{"compound": "TiCr5", "space_group": "C2/m", "method": "DFT-r2SCAN", "smallest first-neighbour distance of titanium [Å]": 2.492, "distance from Ti to its farthest first-shell neighbor [Å]": 2.851}